{"formula": "YNi4Si", "sg": "Cmmm", "case": "with the a axis shorter than b", "xc": "r²SCAN", "remark": "not checked against measurements", "ρ₀λ product along a (constant mean free path approximation) [×10⁻¹⁶ Ω m²]": 14.9, "ρ₀λ product along b (constant mean free path approximation) [×10⁻¹⁶ Ω m²]": 9.54, "(ρ₀λ)_c, constant mean free path [×10⁻¹⁶ Ω m²]": 10.4, "directionally averaged resistivity–mean free path product, constant-λ approximation [×10⁻¹⁶ Ω m²]": 11.2}
{"formula": "pair of neutral Cs and Lu atoms in vacuum", "case": "state: lowest found, energy reference: free atoms", "xc": "scalar-relativistic ωB97M-V", "remark": "not checked against measurements", "interatomic potential at 0.9 Å [eV]": 469.1, "interatomic potential at 1 Å [eV]": 304.2, "interatomic potential at 1.1 Å [eV]": 201.9, "interatomic potential at 1.2 Å [eV]": 136.8, "interatomic potential at 1.3 Å [eV]": 94.94, "interatomic potential at 1.4 Å [eV]": 66.00}
{"formula": "gas-phase reaction Zn(NHMe)2 → ZnH(NHMe) + HN=CH2", "xc": "transition-state theory on ωB97M-V//PBE0-D3(BJ)", "remark": "not checked against measurements", "log10 of the HPL rate constant k∞ in s⁻¹ at 200 °C": -7.4, "log10 of the HPL rate constant k∞ in s⁻¹ at 300 °C": -3.8, "log10 of the HPL rate constant k∞ in s⁻¹ at 400 °C": -1.2}
{"formula": "zinc-blende SiGe", "sg": "F-43m", "case": "C in an interstitial position (C_i), an ordered alloy, charge +1, spin 1/2, about C2v symmetry, nucleus: Si with 4 Ge at 2.38 to 2.40 Å, 6.94 Å from the atom with the most spin, mean of 4 alike", "xc": "HSE06", "remark": "sensitive to the k-mesh; the isotropic part lacks core polarization", "isotropic hyperfine constant a(²⁹Si) [MHz]": -3.87, "²⁹Si anisotropic HFCC A_aniso (A∥ = A_iso + 2A_aniso) [MHz]": -0.17}
{"formula": "the first intermediate in the aqueous cleavage of the Ga-As bond of Ga(OH)2(H2O)-AsH2 (a cluster model of GaAs) by acetic acid", "case": "3 further explicit waters, etchant at 1 mol/L, a path on which the metal first binds the new group; at this point: with the bond whole and no new group other than water on the metal", "xc": "ωB97M-V/SMD//B3LYP-D4", "Wiberg index of the scissile Ga–As bond to the leaving group": 0.68, "intrinsic atomic orbital (IAO) charge on the Ga center [e]": 1.19, "intrinsic atomic orbital (IAO) charge of the departing arsenic [e]": 0.40}
{"formula": "(CH3)2NNH2 on N/Ti-terminated TiN(100)", "xc": "optB88-vdW//rev-vdW-DF2", "remark": "the same calculation in rev-vdW-DF2 missed its lab check", "energy of adsorption (negative = exothermic) [eV]": -1.26, "reaction energy to form it from the gases CH4, NH3 and H2 [eV]": 2.12}
{"formula": "hydroxylated MgO(111), with 13.1 bridging OH per nm², after replacing 13.1 OH per nm² by Cl", "case": "reaction OH(surface) + 1/2 Cl2(g) → Cl(surface) + 1/2 O2(g) + 1/2 H2(g), 0.92 nm² cell", "xc": "RPBE//r2SCAN+rVV10", "remark": "not checked against measurements; a rebuilt layer, which a real surface needn't reach", "mean ΔE_rxn from zero up to this coverage [eV]": 1.60}
{"formula": "Mo (molybdenum)", "sg": "Im-3m", "case": "(211) surface plane, unreconstructed surface", "xc": "PBEsol", "remark": "not checked against measurements", "WF [eV]": 4.18, "experiment": "work function 4.6 eV (bcc, single crystal, (211) face, clean surface, relative to the tip's average work function, probe-hole field emission microscopy)"}
{"formula": "wurtzite AlN with In on 33.3% of the cation sites", "case": "(0001) film at -1% biaxial strain, one quasi-random Al32In16N48 cell", "xc": "r²SCAN", "remark": "the same calculation in HSE06 missed its lab check", "theoretical band gap (counting any defect levels) [eV]": 2.47}
{"formula": "Ru_Mo substitutional defect at the (112) symmetric [1-10]-tilt grain boundary in C11b MoSi2", "case": "area per solute atom of 0.82 nm²", "xc": "PBEsol", "remark": "not checked against measurements", "Rice-Wang strengthening energy per solute atom (positive = strengthening, negative = embrittling), solute in its most stable site on either fracture surface [eV]": -0.98}
{"formula": "Bi single atom on freestanding 1H-MoS2 (monolayer) with a 21.8° tilt grain boundary of 5-7 dislocation cores and Mo-Mo bonds", "case": "at its adsorption site", "xc": "r2SCAN+rVV10", "remark": "this method missed its lab check", "out-of-plane distance from the centre plane of the sheet [Å]": 2.53}
{"formula": "gaseous dichlorodioxomolybdenum (MoO2Cl2)", "case": "Cl atom (bonded to Mo; one of 2 alike), isolated molecule", "xc": "r2SCAN ΔSCF on r2SCAN+rVV10 geometries", "remark": "its lab check passed, but lacked some of these elements", "Cl 2p3/2 BE (vs. E_vac, one-point calibration to experiment) [eV]": 206.54, "E_B(Cl 2p3/2) − E_B(Cl 2p3/2, Cl bonded to H in HCl gas) [eV]": -0.85, "initial-state term of ΔE_B(Cl 2p3/2) relative to Cl attached to H in HCl gas [eV]": 0.66, "electronic relaxation part of the chlorine 2p3/2 XPS shift, referenced to Cl attached to H in HCl vapour [eV]": -1.51}
{"formula": "S solute at the Ir(111)∥bcc-Ta(110) CSL interface", "case": "one solute atom per 0.77 nm², with Ta strained 0.8% and -1.3% to fit a 6:5 surface-cell match at 19.5° rotation", "xc": "PBEsol", "remark": "not checked against measurements; an idealized interface, with no sites tried inside the Ta", "ΔE_seg for the most stable segregation site, bulk Ir substitutional reference (negative = attractive) [eV]": -1.54}
{"formula": "structural model 3 of SiO2 on (001)-oriented Si", "case": "O atom (bonded to 1 H at 0.96 Å and 1 Si at 1.61 Å with an angle of 121°; 5.3 Å into the amorphous SiO2 from the interface) in a stack", "xc": "r2SCAN ΔSCF on HSE06 geometries", "remark": "atoms' shifts narrowly missed their lab check; one small model of the interface", "O 1s core-electron binding energy shift (ΔCEBE), with the a-SiO2 interior average set to zero [eV]": -0.19}
{"formula": "removal of one chlorine atom from an isolated MoF2Cl3 molecule to leave MoF2Cl2", "xc": "PBE0-D3(BJ)//ωB97X-D3(BJ)", "remark": "not checked against measurements", "bond dissociation energy D_0 [eV]": 2.29}
{"formula": "an O vacancy with added F near the interface of amorphous HfO2 on amorphous InGa3Zn2O8", "case": "0.2 Å into the amorphous HfO2 from interface 1", "xc": "HISS", "remark": "one site in one model; shallow levels aren't counted", "equilibrium charge state over the entire bandgap of amorphous InGa3Zn2O8 [e]": 1}
{"formula": "otherwise clean pseudomorphic Si0.25Ge0.75(001)-2×1 on Si (−3.0% in-plane strain)", "case": "reaction H* + H* → H2(g) (recombinative desorption) at the two atoms of one dimer (Si-H and Si-H), surface cell area 2.36 nm²", "xc": "HSE06-D3(BJ)//r2SCAN+rVV10", "remark": "not checked against measurements; one random arrangement of the alloy", "reaction energy with products at infinite separation [eV]": 1.95, "reaction energy with products still adsorbed [eV]": 1.85, "desorption energy of the gaseous product [eV]": 0.09}
{"formula": "SiH2I2 + AlH3 → SiH3I + AlH2I (gas-phase ligand exchange)", "xc": "ωB97X-D3(BJ)", "length of the newly formed Si–H bond in the first product [Å]": 1.48, "Mayer bond order of the first product's new silicon–hydrogen bond": 0.95, "Hirshfeld partial charge on the Si atom of the first product [e]": 0.28, "newly formed Al–I bond distance in product 2 [Å]": 2.45, "Mayer's bond order for the new aluminum-iodine bond in the second-listed product": 1.20, "Hirshfeld charge on Al in the second product [e]": 0.46}
{"formula": "decomposition of surface-bound SiH2 to surface-bound SiH and hydrogen adatom on Rh(111)", "xc": "harmonic transition-state theory on optB88-vdW//rev-vdW-DF2", "remark": "the same calculation in rev-vdW-DF2 missed its lab check on barriers; further bonds break past the saddle", "log₁₀(k_−1/s⁻¹), reverse step, per site with θ = 1 for each reacting adsorbate, T = 300 °C": 9.2}
{"formula": "gaseous HF", "xc": "PBE0-D3(BJ)", "magnitude of the electric dipole moment, μ [D]": 1.80, "HOMO level [eV]": -11.82, "theoretical H-L gap [eV]": 11.44, "ZPVE [kJ mol⁻¹]": 24.8, "standard entropy S° at 298 K [J/(mol K)]": 174}
{"formula": "bare Ru(0001) slab", "case": "reaction HfCp(NMe2)3 → C11H22HfN3* + H* (by C-H scission; HfCp(NMe2)3 = (cyclopentadienyl)tris(dimethylamido)hafnium) at a full inhibitor layer of aniline (bound by aniline → C6H6N* + ½ H2; 1.9 per nm²), less one molecule per cell,, supercell area 1.57 nm², p_gas = 10 Pa", "xc": "transition-state theory on r2SCAN+rVV10", "remark": "not checked against measurements; with estimated vibrations", "k_B T² d ln k/dT for the reaction from the adsorbed state at 250 °C [eV]": 0.46, "log10(ν / s⁻¹) of the reaction out of the adsorbed state at 250 °C": 13.1, "lg(k/s⁻¹) for the reaction starting from the adsorbed state, 250 °C": 8.7, "log10 k_r (reverse reaction, k_r in s⁻¹) at 250 °C": 2.4, "log10 of the reaction probability at 250 °C": 0.0}
{"formula": "Cu", "sg": "Fm-3m", "case": "Sb on Cu's site at the 1/2⟨110⟩ edge dislocation, Burgers vector 1/2⟨110⟩, line along ⟨112⟩, glide plane (111), one defect per 8.7 Å of line", "xc": "RPBE on PBEsol geometries", "remark": "the same calculation in r2SCAN missed its lab check", "binding energy to the dislocation (positive = attractive) [eV]": 0.40}
{"formula": "reactant complex of the gas-phase reaction MoO2Br2 + Si(OH)(NH2)3 → MoO2(OSi(NH2)3)Br + HBr", "case": "singlet; second reactant: a molecular model of a silanol on nitride; surface modeled: silicon nitride", "xc": "r2SCAN-D4//ωB97X-D3(BJ)", "remark": "not checked against measurements", "ΔH(298 K) relative to separated reactants [kJ mol⁻¹]": -74.4}
{"formula": "CO adsorbed on Al-terminated θ-CuAl2(001)", "case": "1.46 nm² surface supercell", "xc": "RPBE//rev-vdW-DF2", "remark": "not checked against measurements; the surface itself rearranges; at best metastable in rev-vdW-DF2", "average E_ads at 11.6 adsorbates/nm², negative for exothermic adsorption [eV]": -0.11}
{"formula": "dissociation of adsorbed SiH3F into adsorbed SiH3 and an adsorbed F atom on Si-terminated PtSi(011) (axes b < a < c)", "xc": "rev-vdW-DF2", "remark": "not checked against measurements", "Δ_rE for separately adsorbed species [eV]": -1.35}
{"formula": "polar Pca2₁ ZrO2 containing In on 12.5% of cation sites together with compensating O-site vacancies on 3.12% of O sites", "case": "zero stress, single Zr28In4O62 SQS, single domain, axis 1 ∥ long axis, axis 3 ∥ P (fluorite reference)", "xc": "r²SCAN", "remark": "not checked against measurements", "piezoelectric strain coefficient d33 [pm/V]": -2.1, "piezoelectric strain coefficient d31 [pm/V]": -4.4, "piezoelectric strain coefficient d32 [pm/V]": -2.7, "piezoelectric strain coefficient d15 [pm/V]": -3.8, "piezoelectric strain coefficient d24 [pm/V]": 9.0, "effective piezoelectric coefficient d33,f of a clamped film along c [pm/V]": -4.10}
{"formula": "an isolated pair of neutral Be and W atoms", "case": "lowest electronic state found, head-on collision, by centre-of-mass energy", "xc": "scalar-relativistic LDA", "remark": "not checked against measurements; lacks spin-orbit coupling, which matters here", "internuclear separation at closest approach for E = 1 eV [Å]": 1.624, "internuclear separation at closest approach for E = 3 eV [Å]": 1.487, "internuclear separation at closest approach for E = 10 eV [Å]": 1.261, "internuclear separation at closest approach for E = 30 eV [Å]": 1.025, "internuclear separation at closest approach for E = 100 eV [Å]": 0.786}
{"formula": "OSG network (SiCOH) of composition Si27C18O45H54 with 1.5 silicon atoms per CH3 group", "case": "reaction Si-O + NH3 → Si-NH2 + H-O of one molecule with one Si-O bond, one typical bond, r = 1.61 Å, θ(Si–O–Si) = 139°, nearest neighbors of attacked Si: 4 O, of leaving O: 2 Si", "xc": "PBE0-D3(BJ) on r2SCAN+rVV10 geometries", "remark": "barely checked against measurements; the glass is a bond-switching model; probably about 0.2 eV too low, to judge by coupled cluster on molecules", "reaction barrier measured from the free molecule and the empty glass [eV]": 1.75, "activation energy relative to the molecule's lowest-energy state next to the bond [eV]": 1.92}
{"formula": "gas-phase ion-pair formation e⁻ + SnH2Me2 → SnH2Me⁺ + CH3⁻ + e⁻", "xc": "ωB97M-V//ωB97X-D3(BJ)", "remark": "not checked against measurements", "thermochemical threshold at 0 K [eV]": 9.97}
{"formula": "V_O near the a-Al2O3/a-InGaZnO4 interface", "case": "5.1 Å into the amorphous Al2O3 from interface 1, total charge 0, reaction: the O vacancy + H2 → 2 H on its cations", "xc": "r²SCAN", "remark": "one path at one site in one model; not checked against measurements", "energy change from the isolated neutral site and gaseous H2 to the final state [eV]": -0.13}
{"formula": "zircon (ZrSiO4)", "case": "As-on-O substitution (As_O)", "xc": "DD-RSH-CAM", "remark": "this method missed its lab check", "(+1/+3) level relative to the valence band maximum [eV]": 3.83, "(+1/+3) level's depth below the conduction band minimum [eV]": 4.15, "(0/+1) level relative to the valence band maximum [eV]": 4.29, "(0/+1) level's depth below the conduction band minimum [eV]": 3.69, "(−1/0) level relative to the valence band maximum [eV]": 5.21, "(−1/0) level's depth below the conduction band minimum [eV]": 2.77}
{"formula": "near-interface O vacancy with 2 N substituting for 2 adjacent O in model 2 of a-SiO2 on a-InGaZnO4", "case": "1.2 Å from interface 1 on the amorphous InGaZnO4 side", "xc": "HSE06", "remark": "one site in one model; this method missed its lab check", "14N isotropic hyperfine interaction at the main spin-bearing atom, charge state +1 [MHz]": 32.1}